Computed values

compound, space group, case, functional, result
SrRh2Sn2, P4/nmm, "neutral Rh-on-Sn antisite (4-fold site), 30-atom cell", DFT-HSE06, density of states within about 0.4 eV of the Fermi level 0.429 states/eV per atom
Ag3AsS4 (silver thioarsenate), I-42m, -, DFT-HSE06, lattice constant a 5.762 Å; lattice constant c 11.14 Å